Zr atom inserted into amorphous HfO2, in charge state +4, E_F = (E_VBM + E_CBM)/2, averaged over the most favourable site per cell by PBEsol on r2SCAN geometries (remark: not checked against measurements; a learned potential made the glass; this method may prefer other sites) -> solution energy referenced to bulk Zr -3.76 eV, incorporation energy relative to an isolated Zr atom -10.55 eV
Mo3Al [No. 223], Zr_{Mo} center, chemical potentials bounded by the elemental phases or spontaneous vacancy formation, competing compounds not considered by r2SCAN (remark: not checked against measurements) -> Zr impurity formation energy in the Mo-rich limit, referenced to bulk Zr 0.26 eV, Zr impurity formation energy in the Al-rich limit, referenced to bulk Zr -0.08 eV
Nb4N3 [No. 139], substitutional vanadium on the niobium site, lowest-energy inequivalent site, rich limits bounded by the elemental phases or spontaneous vacancy formation, competing compounds not considered by optB86b-vdW on r2SCAN geometries (remark: not checked against measurements) -> V impurity formation energy in the Nb-rich limit, referenced to bulk V 0.27 eV, V impurity formation energy in the N-rich limit, referenced to bulk V -1.75 eV
Hf atom inserted into amorphous Zr41Si11N48, relaxed from the largest voids, site-averaged by r2SCAN (remark: not checked against measurements; a learned potential made the glass; an estimate, as the glass settled further at some sites) -> solution energy referenced to bulk Hf -0.73 eV